At the PBEsol level, the (10-10) surface plane of hexagonal AsHf2NiP [P63/mmc] (9.8 Å film) shows an electron work function of 3.93 eV.

According to HLE16, orthorhombic ordered Sn1.5Ge1.5N4 [Imm2] (remark: doubtful) has an ε∞ (isotropic average) of 6.939 and a n∞ (orientational average) of 2.634.

According to PBEsol, hexagonal CuGa2InO4 [P-6m2] has an a-axis length of 2.986 angstrom, a lattice constant c of 12.25 angstrom, a ρ of 6.702 g/cm^3, an average distance from each atom to its closest neighbor of 1.973 angstrom and a shortest interatomic contact of 1.843 angstrom.

According to r2SCAN, Ta(Ge) in thortveitite-type Ge2In2O7 [C2/m] (1 in 8) has an energy of substitution of -2.89 eV.

According to r2SCAN, Se substituting for Te (site 2 of 3) in Sc5Te8 [C2/m] (1 in 16) has an a-axis length of 13.68 angstrom, a unit-cell parameter b of 8.241 angstrom, a lattice constant c of 9.762 angstrom, a doped-site bond distance d_avg, averaged over the 3 nearest neighbours of 2.630 angstrom and a volumetric strain based on volume per atom of -0.642 %.

According to BEEF-vdW, the (10-10) surface plane of hexagonal Hf5In [P-62m] (9.4 Å film) has an electron work function of 3.54 eV.

At the PBEsol level, the (100) surface plane of orthorhombic PrSn2 [Cmmm] (4.5 Å film) shows a net spin moment of 0.95 μ_B/atom.

At the r2SCAN level, the (100) surface plane of tetragonal Au3Cu [I4/mmm] (9.9 Å film) shows an average distance from each atom to its closest neighbor of 2.765 angstrom, a film thickness (nucleus to nucleus) of 8.035 angstrom and a shortest interatomic contact of 2.692 angstrom.

According to r2SCAN, the (001) surface plane of tetragonal La4Se5Y [I4/m] (11.9 Å film) has an electron work function of 2.36 eV.

At the PBEsol level, monoclinic AgPd4Sn [C2/m] shows a compression modulus of 171 GPa.

According to BEEF-vdW, Fe2Si [P4/mmm] has a calculated bandgap energy of 0.00 eV.

According to HSE06, the (010) surface of WTi2VC4 [C2/m] (6.0 Å film) has an electron work function of 4.10 eV.